Simulation summary

We ran r2SCAN on Mg2Hg2RhNi (C2) and found that its formation enthalpy is -0.2 eV/atom.